## AlLaLi<sub>2</sub>O<sub>4</sub> (I-42m, #121)
GAM results
remark: without LO-TO splitting
highest optical phonon frequency at Γ: 655 cm⁻¹